{"compound": "β-phase Ga2O3 (C2/m) doped on Ga sites to Mo/(Mo + Ga) = 2.5 at.% (9.5×10²⁰ Mo atoms/cm³)", "system": "periodic array of neutral dopants, site beside 6 O, at the undoped r2SCAN lattice, no spin-orbit coupling", "method": "r2SCAN", "remark": "not checked against measurements", "scattering potential of the dopant for conduction electrons (product of cell volume and r.m.s. matrix element, wave vector change 0.67 Å⁻¹, 1.19 eV from the band edge) [eV Å³]": 32}
{"compound": "initially bare InP(110), after adsorbing 2.7 F per nm²", "system": "1.47 nm² cell", "method": "r2SCAN+rVV10", "remark": "a rebuilt layer, which a real surface needn't reach; this method missed its lab check on level shifts", "change in vacuum level on surface modification, aligned to the potential in the slab interior [eV]": -0.01}
{"compound": "gaseous B(CH2SiMe3)Cl2", "system": "name: dichloro(trimethylsilylmethyl)borane", "method": "ωB97M-V without VV10//ωB97X-D3(BJ)", "molecular dipole moment [D]": 2.14}
{"compound": "gaseous InBr3(py)", "system": "py: pyridine", "method": "PBE0-D3(BJ)", "dipole moment μ [D]": 8.36, "E_HOMO [eV]": -7.84, "theoretical E_gap (HOMO-LUMO) [eV]": 5.40, "zero-point vibrational energy [kJ mol⁻¹]": 245.5, "standard entropy S° at 298 K [J/(mol K)]": 493, "strongest infrared absorption peak, harmonic wavenumber [1/cm]": 264}
{"compound": "wurtzite GaN with Er on 8.33% of the cation sites", "system": "stress-free, one quasi-random Ga44Er4N48 cell", "method": "r2SCAN+rVV10", "remark": "not checked against measurements", "piezoelectrically stiffened longitudinal sound velocity along the c axis [km s⁻¹]": 7.32}
{"compound": "Si28B6P4O75 model of BPSG with three B and two P for every 14 Si", "system": "reaction B-O + H2 → B-H + H-O of one molecule with one B-O bond, at one 1.37 Å bond picked as typical, with the attacked B bonded to 3 O, and the leaving O to 1 B and 1 Si at an angle of 138° to the bond", "method": "r2SCAN+rVV10", "remark": "this method missed its lab check on reaction energies; the glass is a bond-switching model", "E(product) − E(empty glass) − E(free molecule) [eV]": 0.92}
{"compound": "the gas-phase reaction Al(hfac)3 → Al(hfac)2 + hfac", "system": "hfac: hexafluoroacetylacetonato", "method": "a collision-limit estimate on ωB97M(2)//PBE0-D3(BJ)", "remark": "not checked against measurements; the program warned about an electronic state", "upper-limit estimate of log10(k∞ / s⁻¹) at T = 200 °C": -29.2, "upper-limit estimate of log10(k∞ / s⁻¹) at T = 300 °C": -20.3, "upper-limit estimate of log10(k∞ / s⁻¹) at T = 400 °C": -14.0}
{"compound": "the reaction CH3CC* → CH2CC* + H* on Co/Si-terminated CoSi(100)", "method": "optB88-vdW//rev-vdW-DF2", "remark": "the same calculation in rev-vdW-DF2 missed its lab check", "energy barrier for the surface reaction from the adsorbed initial state [eV]": 1.14}
{"compound": "bond scission of adsorbed CH3C(CH2)(CH3)NH2 that gives CH3C(CH)(CH3)NH2* and H* on nickel (111)", "method": "harmonic transition-state theory on optB88-vdW//rev-vdW-DF2", "remark": "the same calculation in rev-vdW-DF2 missed its lab check on barriers", "200 °C forward rate constant, log10(k/s⁻¹)": 9.3, "300 °C forward rate constant, log10(k/s⁻¹)": 10.0, "400 °C forward rate constant, log10(k/s⁻¹)": 10.5, "log10 of the reverse reaction rate per site in s⁻¹ at unit coverages and 300 °C": 7.2}
{"compound": "rhombohedral InGaZnO4 (R3m) with Sn substituting for 11.1% of the In (1.4×10²¹ dopants per cm³)", "system": "crystal with Ga and Zn in separate layers, periodic array of neutral dopants, at the undoped r2SCAN lattice, no spin-orbit coupling", "method": "TASK on r2SCAN geometries", "remark": "not checked against measurements", "doped-to-undoped band velocity ratio at the Fermi surface, corrected for supercell band folding": 0.99, "unfolded spectral weight at the Fermi level [%]": 96, "tin admixture in the band at the Fermi energy [%]": 5.8, "band weight on replaced host atom (undoped, at FS) [%]": 2.8}
{"compound": "SiH3Cl* dissociation into SiH3* and Cl* on Si-terminated C54 TiSi2(111) with 8.8 Si adatoms per nm²", "system": "1.36 nm² cell", "method": "RPBE//rev-vdW-DF2", "remark": "the reactant is unbound in this method, so this means little", "energy barrier for the surface reaction from the adsorbed initial state [eV]": 0.81}
{"compound": "vanadium on Mo's site beside an adatom of H in free-standing monolayer 2H-MoS2", "method": "HSE06", "remark": "such sites, shapes and spins missed their lab check", "total magnetic moment (spin only) in charge state -1 [Bohr magnetons]": 1, "nearest-neighbor V–S distance in charge state -1 [Å]": 2.29, "Bader net charge on vanadium in charge state -1 [e]": 1.45, "nearest-neighbor H–S distance in charge state -1 [Å]": 1.36, "Bader net charge on hydrogen in charge state -1 [e]": 0.04}